Calculated properties

amorphous InGaZnO4 of low density (4.75 g/cm³), Zn atom (bonded to 4 O at 1.91 to 2.02 Å), defect-free, quenched sample 2; r2SCAN meta-GGA (remark: such values missed their lab check; a learned potential made the glass); nuclear quadrupole coupling constant C_Q of ⁶⁷Zn -21.0 MHz; EFG asymmetry parameter η 0.70
the aqueous cleavage of the Ga-O bond of Ga(OH)2(H2O)-OZn(OH)(H2O)2 (a cluster model of an oxide of In, Ga, Zn or Sn, such as IGZO or ITO) by H2O2 (keeping its O-O bond), 3 further explicit waters, etchant at 1 mol/L, a path on which the metal first binds the new group; ωB97M-V/C-PCM//B3LYP-D4 (remark: this method missed its lab check; the metal has fewer neighbors than in many solids, so may react far more easily than its film; the metal may hold too few waters; ωB97M-V's barriers on metals are below measured ones; forms with a further bridge, which can be much lower, were left out); Gibbs energy of activation at 25 °C taken as the largest increase from the reactants or any preceding minimum 46.9 kJ/mol; log10 of the Eyring rate constant per bond (s⁻¹) at 25 °C and 1 M etchant 4.6
reaction of PO(OH)2-OSi(OH)3 (phosphosilicate glass model cluster) with liquid water to break the P–O bond, 3 additional explicit water molecules, pure water, associative mechanism; ωB97M-V/C-PCM//B3LYP-D4 (remark: this method missed its lab check); ΔG of the reactant complex vs. separated reactants (25 °C) -21.5 kJ/mol; G_rel of the P–O bond-forming, H-transfer transition state TS1 (25 °C, zero at separated reactants) 126.2 kJ/mol; ΔG for forming the first intermediate, an adduct, from the separate reactants at 25 °C 116.4 kJ/mol; ΔG of the second intermediate vs. separated reactants (adduct, 25 °C) 72.5 kJ/mol; G_rel of the 3rd TS (P–O bond scission with H transfer, T = 25 °C, zero at isolated reactants) 101.3 kJ/mol; free energy of the product complex with respect to the isolated reactants at 25 °C 13.0 kJ/mol
rock salt AlN with Mg on 16.7% of the cation sites and Si on 16.7% of the cation sites, stress-free, one quasi-random Al32Mg8Si8N48 cell; r2SCAN+rVV10; CN_eff(N) 5.8; average bond length of N 2.012 angstrom
otherwise H-covered 4H-SiC(0001), reaction NH2* → NH2(g) (desorption of a radical) at a surface Si atom, a neighbouring Si bears H, 0.98 nm² cell; ωB97M-V//r2SCAN+rVV10 (remark: not checked against measurements); E_des 4.99 eV
isolated Xe⁰–Lu⁰ atom pair, lowest-energy state found, classical scattering from the repulsive branch, Lu incident on Xe at rest, as a function of laboratory energy; scalar-relativistic r2SCAN (remark: not checked against measurements); nuclear stopping cross section at 233 eV 683 eV Å²; nuclear stopping cross section at 700 eV 1280 eV Å²; nuclear stopping cross section at 2333 eV 2380 eV Å²; nuclear stopping cross section at 6998 eV 4010 eV Å²
Ir5Hf3B2 (P4/mbm), after r2SCAN structural relaxation; HSE06 + Boltzmann transport with a constant relaxation time (remark: the same calculation in r2SCAN missed its lab check on Hall coefficients for a constant mean free path; a component's sign depends on the scattering that is assumed; so anisotropic that a polycrystal's value can lie far from the mean; numerically unsure, as it hardly conducts in one direction); normal Hall coefficient at 295 K (low field along a, negative for n-type conduction) 2.51 ×10⁻¹⁰ m³/C; ordinary Hall resistivity per unit field ρH/B at 295 K for weak B along c (negative for electron-like conduction) -75.2 ×10⁻¹⁰ m³/C; direction-averaged ordinary low-field Hall coefficient RH at 295 K (negative for electrons) -23.4 ×10⁻¹⁰ m³/C
alpha-quartz SiO2, N_i, charge -2, spin 1/2, about C1 symmetry, nucleus: Si with 4 O at 1.68 to 1.76 Å and 1 N at 1.73 Å, 1.73 Å from the atom with the most spin; HSE06 hybrid DFT (remark: this charge is never the stable one); integrated spin magnetization in the atom's Voronoi volume -0.001 electrons; s contribution to the site's PAW-sphere spin magnetisation -0.004 electrons; p-orbital spin population in the atom's PAW sphere -0.001 electrons; Nd↑ − Nd↓ in the atom's PAW sphere 0.005 electrons
monoclinic (P21/c) ZrO2, clamped to the polar phase's (011) plane at +3% biaxial strain, in its own lowest orientation; DFT (PBEsol) (remark: not checked against measurements); shortest axis of the pseudocubic unit cell 4.920 angstrom; intermediate axis length of the pseudocubic unit cell 5.066 angstrom; long-axis lattice parameter of the pseudocubic cell 5.415 angstrom
XeF2 on the chlorinated monoclinic HfO2 (-111) surface (Cl: 2.3 terminal, 6.9 bridging per nm²), coverage 0.76 per nm², reacted: split into Xe (unbound) and 2 × F (on Hf), 2 Xe-F bonds opened; rev-vdW-DF2//r2SCAN+rVV10 (remark: not checked against measurements; other products may be lower); reactive adsorption energy from the gas (negative if exothermic) -3.10 eV
AlH(CH3)Cl adsorbed on Al/Co-terminated CoAl(110); rev-vdW-DF2 (remark: some starts fell apart, so it may be short-lived); smallest bond length between Al of the adsorbate and Co of the surface 2.45 angstrom; shortest bond from adsorbate Al to surface Al 2.78 angstrom; smallest bond length between Cl of the adsorbate and Al of the surface 2.54 angstrom; smallest bond length between H of the adsorbate and Co of the surface 1.53 angstrom; internal Al-C bond length of the adsorbate 1.96 angstrom; internal C-H bond length of the adsorbate 1.10 angstrom
zinc-blende Si0.5Ge0.5 (F-43m), C_Si-v_Si associate, an ordered alloy, charge +1, spin 1/2, about Cs symmetry, nucleus: Ge with 1 C at 2.08 Å and 3 Si at 2.44 Å, 3.41 Å from the atom with the most spin; HSE06 hybrid DFT (remark: sensitive to the k-mesh; the isotropic part lacks core polarization); germanium-73 hyperfine tensor eigenvalue closest to zero -7.35 MHz; ⁷³Ge hyperfine principal value A2 (ordered by magnitude) -7.91 MHz; ⁷³Ge A-tensor eigenvalue of largest magnitude -11.9 MHz
EI fragmentation Ru(CO)2(NH3) + e⁻ → [NH3]⁺ + Ru(CO)2 + 2e⁻ (gas phase); ωB97M-V//ωB97X-D3(BJ) (remark: not checked against measurements); thermodynamic threshold (T = 0 K) 11.48 eV
gaseous ZnCl2(CO)⁺, doublet, cation of: carbonyldichlorozinc; ωB97X-D3(BJ); r(Zn-Cl) (center to ligand) 2.182 angstrom; distance between Zn and C 2.056 angstrom; angle between the Zn–C and Zn–Cl bonds 141 deg; θ(Cl–Zn–Cl) 78 deg
AlN(10-10) surface with each top-layer Al capped by one NH2 and each top-layer N by one H, band of the Al-N stretch of NH2 bonded to Al (mixed with the motion of the slab's own bonds; 2 modes per cell) at the reacting site before the step N-H* + HfCl4 → N-HfCl3* + HCl, 0.9 nm² surface cell; r2SCAN+rVV10; position of the band's lowest-lying mode in the harmonic approximation 710 cm^-1; highest harmonic frequency in the band 716 cm^-1
gaseous SiMe3(OH); PBE0-D3(BJ); dipole moment 1.30 D; highest occupied molecular orbital (HOMO) energy -7.99 eV; calculated E_gap (HOMO-LUMO) 7.66 eV; E_ZPE 326.9 kJ/mol; absolute entropy at 298 K (standard state) 370 J/(mol K); wavenumber of the strongest IR-active mode in the harmonic approximation 888 cm^-1
AlCl2F on the Al-terminated (110) surface of Al3Ta; r2SCAN+rVV10//rev-vdW-DF2 (remark: the same calculation in rev-vdW-DF2 missed its lab check on binding energies); adsorption free energy in the harmonic approximation at 200 °C and 10 Pa -1.27 eV; adsorption free energy in the harmonic approximation at 300 °C and 10 Pa -1.01 eV; adsorption free energy in the harmonic approximation at 400 °C and 10 Pa -0.75 eV
bare α-Al2O3(0001), ordered monolayer of the thiol C11H24S (R-SH → RS* + H*, R = undecyl, H* on a surface anion), 5.11 molecules per nm², 1 per cell; rev-vdW-DF2 (remark: this kind of calculation missed its lab check; such tilts were far too large); cant angle of the chains from the surface normal 25 deg
Si, v_Si-Cl_i associate, global-minimum configuration found for each charge state; HSE06 hybrid DFT; formation energy change ΔE_form at the VBM for defect charge +2 and a -1.5% hydrostatic change in cell volume 101 meV; formation energy change ΔE_form at the VBM for defect charge +2 and a +1.5% hydrostatic change in cell volume -104 meV; strain-induced shift in formation energy for the lowest-energy defect orientation, uniaxial stress along [110], -1% strain, q = +2, EF = E_VBM 152 meV; strain-induced shift in formation energy for the lowest-energy defect orientation, uniaxial stress along [110], +1% strain, q = +2, EF = E_VBM 25 meV
clean (110)-oriented GaAs surface, reaction Te (adatom) + As (top layer) → Te (top layer) + As (adatom) (an adatom's exchange into the top layer), 1.35 nm² supercell; r2SCAN+rVV10 (remark: not checked against measurements); E_rxn 0.12 eV
I(ads) on bare Cu(111), atomic adsorption, areal density of adsorbates: 1.14 nm⁻²; vdW-DF2; shortest I_ads–Cu_surf bond distance 2.82 angstrom
amorphous ternary oxide containing indium and zinc in a mole ratio of 5 to 1, O atom (bonded to 3 In at 2.06 to 2.15 Å), quenched structure 1, no defects; r2SCAN with semicore states (remark: such values missed their lab check; a learned potential made the glass); ¹⁷O quadrupole coupling constant (C_Q) 3.70 MHz
free-standing (101) slab of tetragonal (P42/nmc) HfO2 with 6 cation layers, Miller indices based on a 3.6 × 3.6 × 5.2 Å unit cell, unpassivated, 2 Al_Hf + 1 V_O per 45 Å² cell, Al in the first subsurface cation layer; one-shot HSE06 on r2SCAN+rVV10 orbitals and geometries (remark: the same calculation in r2SCAN+rVV10 missed its lab check; the doped film is only metastable; the doped film is only metastable with the dopants in the middle); segregation energy relative to the film center (negative = favorable) -0.601 eV per Al
pristine Ag(111), ordered monolayer of the phosphonic acid C10H6F17O3P (R-PO(OH)2 → RPO3H* + ½ H2, R = 1H,1H,2H,2H-perfluorodecyl), Γ = 2.78 molecules nm⁻², 1/cell; rev-vdW-DF2; number of gauche defects in the tails 0 per cell; average number of molecule–surface bonds 2 per molecule; mean molecule–substrate oxygen–silver bond distance 2.34 angstrom